Compound	Space group	Case	Functional	Volume [Å³/atom]
Ba2CrSbO6	Fm-3m	under biaxial strain of +1.5% in the (111) plane	PBEsol+U	13.3